[r2SCAN] Mg3MoN4 (P-1): ΔH_f = -0.91 eV/atom